With binary-encounter-Bethe (BEB) theory on G0W0 levels//ωB97X-D3(BJ), we obtain for gaseous VF5 (name: vanadium pentafluoride) (remark: not checked against measurements) a total electron-impact ionization cross section at 20 eV of 1.07 Å², a total electron-impact ionization cross section at 30 eV of 3.80 Å², a total electron-impact ionization cross section at 50 eV of 6.82 Å², a total electron-impact ionization cross section at 70 eV of 8.20 Å², a total electron-impact ionization cross section at 100 eV of 8.96 Å² and a total electron-impact ionization cross section at 200 eV of 8.45 Å².